First-principles data

the reaction CH3* → CH2* + H* on Si-terminated IrSi(011) (axes b < a < c) precovered with 8.9 CH3 per nm², 1.57 nm² cell
functional: optB88-vdW//rev-vdW-DF2
remark: not checked against measurements; the layer has a lower arrangement that the search missed
surface reaction energy ΔE, each adsorbate in its own cell: -0.44 eV

surface step ZrHI3* + H* → ZrI3* + H2* on the Al-terminated (110) surface of D0_23 ZrAl3
functional: r2SCAN+rVV10//rev-vdW-DF2
remark: this method puts whole depositions too far uphill
surface reaction energy ΔE, each adsorbate in its own cell: 1.10 eV

the reaction Hf(CH3)Cp2* → Hf(CH3)(Cp)* + (Cp)* on Si-terminated HfSi(210) (axes b < c < a)
functional: optB88-vdW//rev-vdW-DF2
remark: this method puts whole depositions too far uphill
surface reaction energy ΔE, each adsorbate in its own cell: -0.55 eV

reaction AlH(iPr-amd)* → AlH* + iPr-amd* on Co(0001), iPr-amd: N,N'-diisopropylacetamidinate
functional: r2SCAN+rVV10//rev-vdW-DF2
remark: this method puts whole depositions too far uphill; its magnetic state may differ from rev-vdW-DF2's
surface reaction energy ΔE, each adsorbate in its own cell: -0.07 eV

otherwise unpassivated Ge(001)-(2×1), reaction SiHCl2* → SiHCl* + Cl* (decomposition of an adsorbed fragment; the group's Cl moves to a surface Ge atom that is three or more bonds from its site, and its Si atom bonds to a surface Ge atom that is two bonds from its site) at the two atoms of one dimer (Ge-SiHCl2 and Ge-H), 2.56 nm² cell
functional: rev-vdW-DF2//r2SCAN+rVV10
remark: not checked against measurements; a state with two lone dangling bonds may have a lower, spin-polarized form; the reference surface relaxed to a lower form
reaction energy (ΔE_rxn): 0.77 eV

Mo(PF3)* → Mo* + PF3* step on silicon-terminated Mo5Si3(110)
functional: r2SCAN+rVV10//rev-vdW-DF2
remark: this method puts whole depositions too far uphill; a ligand is bound by another atom than usual
surface reaction energy ΔE, each adsorbate in its own cell: 0.36 eV

bare RuO2(110), reaction InMe3 → InMe2* + Me* (dissociative adsorption), 1.18 nm² cell
functional: rev-vdW-DF2//r2SCAN+rVV10
remark: not checked against measurements; its electronic state is in doubt; r2SCAN+rVV10's magnetism here may be an artefact
reaction energy from separated reactants to product: -2.18 eV
reaction energy ΔE, separated reactants → product, at the most favorable site found: -2.73 eV

Cl transfer from adsorbed Al(N(CH3)2)3Cl to the Al-terminated Ni2Al3(10-11) surface to leave adsorbed Al(N(CH3)2)3
functional: RPBE//rev-vdW-DF2
remark: this method puts whole depositions too far uphill
surface reaction energy ΔE, each adsorbate in its own cell: -0.86 eV

dissociation step *CHCHCCHCH → *CHCHCCH + *CH on the (100) facet of Ir
functional: r2SCAN+rVV10//rev-vdW-DF2
remark: not checked against measurements
surface reaction energy ΔE, each adsorbate in its own cell: -0.16 eV

SiH2I2* → SiH2I* + I* step on a CoSi(100) slab with Co/Si termination and 0.6 iPr-dad per nm² already adsorbed, 1.56 nm² cell, iPr-dad: 1,4-diisopropyl-1,4-diazabutadiene
functional: rev-vdW-DF2
remark: not checked against measurements; an adsorbed state may be short-lived; it may split as it lands
surface reaction energy ΔE, each adsorbate in its own cell: -0.71 eV

CH3CH2OH(a) → CH3CHOH(a) + H(a) on Ru(0001) precovered with 0.6 p-cymene/nm², 1.59 nm² cell, cymene: p-cymene
functional: RPBE//rev-vdW-DF2
remark: not checked against measurements
surface reaction energy ΔE, each adsorbate in its own cell: 0.18 eV

elementary step Al(C2H5)3Cl* → Al(C2H5)2Cl* + C2H5* over Al/Cu-terminated η2-CuAl(001) with lattice axes ordered b < c < a
functional: rev-vdW-DF2
remark: this method puts whole depositions too far uphill
surface reaction energy ΔE, each adsorbate in its own cell: -0.74 eV

the reaction CHCHCHCHCH* → CHCHCCHCH* + H* on Co/Si-terminated CoSi2(110)
functional: r2SCAN+rVV10//rev-vdW-DF2
remark: not checked against measurements
surface reaction energy ΔE, each adsorbate in its own cell: -0.94 eV

surface dissociation step Al(CH3)2F* + * → Al(CH3)2* + F* on Al/Ru-terminated RuAl(110)
functional: RPBE//rev-vdW-DF2
remark: this method puts whole depositions too far uphill
surface reaction energy ΔE, each adsorbate in its own cell: 0.58 eV

reaction SiCH2CHCH2* → CH2CHCH2* + Si* on Ni/Si-terminated NiSi(010) (axes b < a < c)
functional: RPBE//rev-vdW-DF2
remark: not checked against measurements
surface reaction energy ΔE, each adsorbate in its own cell: -0.09 eV

cyclo[C(O)CHCHCHCHCH](ads) → CHCHCHCHCHCO(ads) on Rh(100)
functional: rev-vdW-DF2
remark: not checked against measurements
surface reaction energy ΔE, each adsorbate in its own cell: 0.28 eV

the reaction Si2H6* → 2 SiH3* on Si-terminated MnP-type RhSi(011) (axes b < a < c) precovered with 4.4 CH2CHCH2 per nm², 1.58 nm² cell
functional: r2SCAN+rVV10//rev-vdW-DF2
remark: not checked against measurements; an adsorbed state may be short-lived
surface reaction energy ΔE, each adsorbate in its own cell: -1.65 eV

OH-covered SiO2 (101) surface (α-cristobalite model) with 4.9 (Si-O)3Si-OH groups per nm², etch step (*NH)(*O)2SiF + HF(g) + NH3(g) → (*O)2SiF2···*NH2 + NH3(g) (HF adding across the Si-N back bond, with NH3 as the proton's relay; NH in place of one of the site's O neighbours), 1.63 nm² cell
functional: rev-vdW-DF2//r2SCAN+rVV10
remark: not checked against measurements
energy change of reaction, separated reactants to products after desorption: -0.45 eV
reaction energy before product desorption, relative to the separated reactants: -1.03 eV
desorption energy (E_des) of the gas-phase product: 0.59 eV

CHNH* → HCN* + H* step on the (101) face of Al/Cu-terminated θ-CuAl2
functional: r2SCAN+rVV10//rev-vdW-DF2
remark: not checked against measurements
surface reaction energy ΔE, each adsorbate in its own cell: 0.15 eV

clean strained Si(001)-(2×1), ε∥ = +3.0%, reaction In (second layer) + Si (top layer) → In (top layer) + Si (second layer) (direct exchange between the top two layers; the two bonded atoms swap places directly, with no adatom or vacancy to help), 2.51 nm² cell
functional: RPBE//r2SCAN+rVV10
remark: not checked against measurements; a bare dimer is flat rather than buckled in some state; on this stretched face a flat dimer may be lower
reaction energy (ΔE_rxn): -0.67 eV

the reaction MoBr2* → MoBr* + Br* on Mo(110) precovered with 6.2 Br per nm², 1.12 nm² cell
functional: RPBE//rev-vdW-DF2
remark: this method puts whole depositions too far uphill; an adsorbed state may be short-lived
surface reaction energy ΔE, each adsorbate in its own cell: -0.89 eV

the reaction SiH2I2* → SiHI2* + H* on Ru/Si-terminated CsCl-type RuSi(110) precovered with 6.2 CO per nm², 0.97 nm² cell
functional: optB88-vdW//rev-vdW-DF2
remark: not checked against measurements; it may split as it lands
surface reaction energy ΔE, each adsorbate in its own cell: -0.54 eV

reaction Zr(MeCp)* + H* → Zr* + MeCpH* on Si-terminated ZrSi2(021) (axes c < a < b), MeCpH: 1-methylcyclopentadiene
functional: RPBE//rev-vdW-DF2
remark: this method puts whole depositions too far uphill
surface reaction energy ΔE, each adsorbate in its own cell: 2.39 eV

amorphous-phase GeSe, reaction Ge-Ge + H2S → Ge-SH + H-Ge of one molecule with one Ge-Ge bond, mean over 3 typical bonds
functional: r2SCAN on r2SCAN+rVV10 geometries
remark: the same calculation in r2SCAN+rVV10 missed its lab check on reaction energies; a learned potential made the glass; many such bonds gave no path; at some sites the attacked bond doesn't fully break; at some sites it includes a lasting rearrangement of the glass
reaction energy relative to the gas-phase molecule and the pristine glass (negative = exothermic): 1.13 eV

otherwise clean AlN(10-10), reaction Al(CH3)2* + H* → AlCH3* + CH4(g) (elimination from an adsorbed fragment; the group's CH3 leaves with the other site's H) at two bonded surface atoms (Al-H and N-Al(CH3)2), 1.23 nm² cell
functional: HSE06-D3(BJ)//r2SCAN+rVV10
remark: not checked against measurements; the surface rearranged as it relaxed
E(separated products) − E(initial state): 1.23 eV
ΔEr to the adsorbed state, before desorption: 0.79 eV
desorption energy E_des of the gaseous product: 0.44 eV

the reaction CH3C(CH)O* → CH3C(C)O* + H* on Pt(111)
functional: optB88-vdW//rev-vdW-DF2
remark: not checked against measurements
surface reaction energy ΔE, each adsorbate in its own cell: -0.07 eV

the reaction tmm* → CH2C(CH)CH2* + H* on Hf/N-terminated HfN(100), tmm: trimethylenemethane
functional: rev-vdW-DF2
remark: not checked against measurements
surface reaction energy ΔE, each adsorbate in its own cell: 0.86 eV

Si0.5Ge0.5(100)-(2×1):Cl (one Cl per dimer atom), etch step (*Ge)2GeCl2 → the surface without it + GeCl2(g) (GeCl2 leaving; once the site has reacted with 1 HCl), at the Ge that starts bonded to Cl at 2.17, Cl at 2.18, Ge at 2.45 and Ge at 2.46 Å, whose 2.45 Å bond breaks, whose 2.46 Å bond breaks, 1.22 nm² cell
functional: rev-vdW-DF2//r2SCAN+rVV10
remark: r2SCAN+rVV10 missed its lab check on desorption; includes the strain of a crowded layer; one random arrangement of the alloy
net energy change of the reaction ending in isolated products: 1.24 eV
desorption energy of the gas-phase product: 0.52 eV

the reaction Ni(tmeda)* → Ni* + tmeda* on Al-terminated NiAl(100), tmeda: tetramethylethylenediamine
functional: RPBE//rev-vdW-DF2
remark: this method puts whole depositions too far uphill
surface reaction energy ΔE, each adsorbate in its own cell: 0.28 eV

GaAs(110) with OH singly bound to each top Ga and H singly bound to each top As, etch step *AsH + HCl(g) → Cl (on 1 Ga) + *AsH-H (HCl splitting its H-Cl bond), 1.35 nm² cell
functional: RPBE//r2SCAN+rVV10
remark: not checked against measurements; the surface is metastable, as it has a lower form
reaction energy relative to the separated reactants: 0.80 eV

β-phase Si3N4(10-10) at coverages of 4.5 NH2 nm⁻² and 4.5 NH nm⁻², reaction N-H* + WF6 → N-WF5* + HF (first ligand exchange), 1.32 nm² cell
functional: HSE06-D3(BJ)//r2SCAN+rVV10 with a ωB97M-V cluster correction
remark: not checked against measurements; other bonds change too
final-state energy with the by-product desorbed, referenced to the isolated reactants: -1.00 eV
ΔE (separated reactants → adsorbed products, before desorption): -1.51 eV
desorption energy E_des of the gaseous product: 0.51 eV

amorphous MgSiO3, reaction Si-O + HBr → Si-Br + H-O of one molecule with one Si-O bond, at one 1.66 Å bond picked for a low transition state and for a low product, with the attacked Si bonded to 4 O, and the leaving O to 1 Si and 2 Mg at angles of 93° and 115° to the bond
functional: PBE0-D3(BJ) on r2SCAN+rVV10 geometries
remark: the same calculation in r2SCAN+rVV10 missed its lab check on reaction energies; a learned potential made the glass; other bonds change too; the search is unsure in glasses with a metal; the molecule splits at another bond first; the attacked bond doesn't fully break; counted from a lower form of the glass
reaction energy relative to the gas-phase molecule and the pristine glass (negative = exothermic): 0.31 eV